[DFT-PBEsol] platinum: bulk modulus B_0 = 291 GPa [experimental value: bulk modulus 278.3 GPa (298 K, isothermal)]
[SevenNet-l3i5 (machine-learned potential)] MoZn3 [Pm-3m, no. 221]: bulk modulus B_0 = 134 GPa
[GFN1-xTB (tight binding)] In7AlN8 [Cm, no. 8]: bulk modulus B_0 = 79 GPa
[DFT-PBEsol] SiGe [Imm2, no. 44]: bulk modulus B_0 = 82 GPa